Simulation summary

Task: estimate the r2SCAN+U result for PbAc2NiO6 in C2/m, no. 12.
Answer: ΔE_hull 26 meV per atom, theoretical density 9.58 g cm⁻³ and ΔEf with SOC -2.449 eV per atom